First-principles data

Crystal & Space group & Case & Theory & Result & experiment \\
\hline
orthorhombic K1 Li1 O3 Zr1 & Cmcm, No. 63 & - & r2SCAN & mean Bader basin volume (K) 19.1 Å³; mean Bader basin volume (Li) 2.6 Å³; mean Bader basin volume (Zr) 10.4 Å³; mean Bader basin volume (O) 16.4 Å³ & - \\
orthorhombic Ga4 In2 Mg1 & Cmmm, No. 65 & - & r2SCAN & electrons per atom (filled shells, Ga 4p) 2.1; band centre from the Fermi level (filled shells, Ga 4p) -3.83 eV & - \\
SrAuF6 & C2/m & - & r2SCAN & mean electron effective mass 2.10 m_e & - \\
SrGaAsO & P63mc & - & r2SCAN & shear modulus 38.4 GPa; Young's modulus 96.4 GPa; Poisson ratio 0.25; density 4.97 g/cm³; hydrostatic bulk modulus 64.1 GPa; universal anisotropy index 0.11 & - \\
triclinic (C₆H₆O₂)(C₁₀H₂N₄) & P1̄, No. 2 & - & r2SCAN with spin–orbit coupling & valence spin splitting 0.00 meV; valence spin splitting coefficient α 0.00 eV Å; conduction spin splitting 0.00 meV; conduction spin splitting coefficient α 0.00 eV Å & - \\
CsTl2HgBr6 & Cm & - & r2SCAN+rVV10 & mean Bader basin volume (Cs) 41.5 Å³; mean Bader basin volume (Tl) 29.2 Å³; mean Bader basin volume (Hg) 24.1 Å³; mean Bader basin volume (Br) 38.5 Å³ & - \\
Ca2AuZn7 & P-4m2 & - & r2SCAN & formation energy -0.31 eV/atom & - \\
monoclinic Eu1 Lu2 Te4 & P2/m, No. 10 & - & r2SCAN+rVV10 & sizes of spin moments (with spin-orbit coupling, Eu) 6.83 μB; net spin moment (with spin-orbit coupling) 6.96 μB per formula unit & - \\
tetragonal Ba2 O4 Sb1 & I4/mmm, No. 139 & Sb-121 Moessbauer spectrometry & r2SCAN & isomer shift against InSb (Sb) -2.80 mm/s; quadrupole coupling (Sb) 2.88 mm/s; field gradient Vzz (Sb) -6.57 ×10²¹ V/m²; field gradient's asymmetry (Sb) 0.00 & - \\
monoclinic Ca1 P6 Pt4 & C2/c, No. 15 & - & r2SCAN & electron density of states mass 0.62 m_e; effective density of conduction states at 300 K 1.2e+19 per cm³; distance to the next conduction band 0.95 eV; hole mass 0.42 m_e; hole density of states mass 1.2 m_e; effective density of valence states at 300 K 3.3e+19 per cm³ & - \\
La4Zn2In & R-3m & - & r2SCAN & electrons per atom (filled shells, In 5s) 1.2; band centre from the Fermi level (filled shells, In 5s) -5.31 eV; electrons per atom (filled shells, In 5p) 2.2; band centre from the Fermi level (filled shells, In 5p) -1.46 eV & - \\
ZnBeTe2 & Cm & - & r2SCAN+rVV10 & gap slope with pressure -23.4 meV/GPa; calculated gap slope with log volume 1.31 eV; calculated least direct gap slope with log volume -0.49 eV; hydrostatic bulk modulus 55.9 GPa & - \\
trigonal Ag8 Bi3 Ca1 & P3m1, No. 156 & - & r2SCAN & shear modulus 17.3 GPa; Young's modulus 48.2 GPa; Poisson ratio 0.39; density 9.77 g/cm³; hydrostatic bulk modulus 72.5 GPa; universal anisotropy index 0.71 & - \\
tetragonal Ga3 Ir4 Mg1 Sr2 & P4̄m2, No. 115 & - & r2SCAN & unscreened plasma energy of free electrons 3.30 eV; least unscreened plasma energy over polarisations 2.64 eV; lowest plasmon 13.40 eV; sunlight absorbed by an opaque piece 43 %; daylight through a 10 nm film 23 %; width of hyperbolic range 0.00 eV & - \\
tetragonal Ir4 Ni1 Ti5 & P4/mmm, No. 123 & - & r2SCAN & permittivity at 633 nm (ε1) 13; permittivity at 633 nm (ε2) 22 & - \\
monoclinic Li3 Ni2 O6 Pd1 & C2/m, No. 12 & - & r2SCAN+U & formation energy -1.45 eV/atom & - \\
monoclinic K1 Ni1 O8 Tc2 & C2/m, No. 12 & - & r2SCAN+U & nearest neighbours (Tc–O) 1.71 Å; nearest neighbours (Ni–O) 1.99 Å; nearest neighbours (K–O) 2.78 Å & - \\
triclinic C₁₅H₉BrClN₂O₃Re & P1̄, No. 2 & - & r2SCAN+rVV10 & energy above hull 268 meV/atom; cohesive energy 5.39 eV/atom; density 2.44 g/cm³; formation energy with spin-orbit coupling -0.214 eV/atom & - \\
La2Pt2Ag3 & C2/m & - & r2SCAN & interband ε2 (0.5 eV) 60; interband ε2 (0.75 eV) 40; interband ε2 (1 eV) 29; interband ε2 (1.25 eV) 22; interband ε2 (1.5 eV) 16; interband ε2 (2 eV) 14 & - \\
tetragonal Ga4 Zn1 & P4̄2₁c, No. 114 & - & r2SCAN & width of hyperbolic range 0.00 eV; mean interband ε2 from 800 to 2500 nm 103 & - \\
trigonal Ba3 Se2 Te1 & P3̄m1, No. 164 & - & r2SCAN+rVV10 & bulk over shear modulus 1.73; longitudinal sound speed 3.63 km/s; transverse sound speed 2.08 km/s; mean sound speed 2.31 km/s; Debye temperature 204 K; minimum lattice thermal conductivity 0.38 W/(m K) & - \\
tetragonal Au1 Ru3 Y4 & P4/mmm, No. 123 & - & r2SCAN & nearest neighbours (Y–Ru) 2.90 Å; nearest neighbours (Y–Au) 3.09 Å & - \\
monoclinic Pt3 Rh4 Ru2 & C2/m, No. 12 & - & r2SCAN & mean Bader charge (Ru) 0.34 e; mean Bader charge (Rh) 0.07 e; mean Bader charge (Pt) -0.32 e & - \\
TiNb3Ga4 & Pmn21 & - & r2SCAN & unscreened plasma energy of free electrons 2.82 eV; least unscreened plasma energy over polarisations 2.77 eV; lowest plasmon 18.02 eV; sunlight absorbed by an opaque piece 42 %; daylight through a 10 nm film 20 %; width of hyperbolic range 0.00 eV & - \\
orthorhombic B2 O4 Yb1 & Pbcn, No. 60 & - & r2SCAN & electrons per atom (filled shells, O 2p) 4.2; band centre from the Fermi level (filled shells, O 2p) -8.03 eV & - \\
Sr3Au2Al3 & Cmcm & - & r2SCAN & states at the Fermi level per eV per atom of its element (Sr 4d) 0.60; states at the Fermi level per eV per atom of its element (Au 5d) 0.092; states at the Fermi level per eV per atom of its element (Al 3p) 0.73 & - \\
monoclinic Co1 Fe2 & P2₁/m, No. 11 & - & r2SCAN & nearest neighbours (Fe–Co) 2.43 Å & - \\
RhPd6Au & P4/mmm & - & r2SCAN & plasma frequency 4.89 eV; rms Fermi velocity 3.62 ×10⁵ m/s; resistivity times mean free path 9.61 ×10⁻¹⁶ Ω m²; lowest plasma frequency 4.26 eV; highest plasma frequency 5.18 eV; resistivity times mean free path along best axis 8.41 ×10⁻¹⁶ Ω m² & - \\
hexagonal Ba1 O1 & P6₃/m, No. 176 & - & HSE06 & calculated least direct gap 2.62 eV; calculated band gap with spin-orbit coupling 2.42 eV & Ba1 O1 (NaCl type, Fm-3m): smallest direct gap = 3.98 eV (single crystal, 2 K, direct gap at X point); Ba1 O1 (rocksalt, Fm-3m): band gap = 4.0 eV \\
tetragonal Pd2 Pt1 Zr1 & P4/mmm, No. 123 & - & r2SCAN & volume 16.1 Å³/atom & - \\
orthorhombic Cu1 Ga1 La2 & Pmmn, No. 59 & - & r2SCAN & unscreened plasma energy of free electrons 2.31 eV; least unscreened plasma energy over polarisations 2.16 eV; lowest plasmon 11.77 eV; plasmonic quality −ε1/ε2 at 633 nm 0.33; sunlight absorbed by an opaque piece 39 %; daylight through a 10 nm film 23 % & - \\
monoclinic Ag1 Cl4 Hg1 K1 & P2₁/m, No. 11 & - & r2SCAN+rVV10 & mean Bader charge (K) 0.87 e; mean Bader charge (Ag) 0.57 e; mean Bader charge (Hg) 0.90 e; mean Bader charge (Cl) -0.59 e & - \\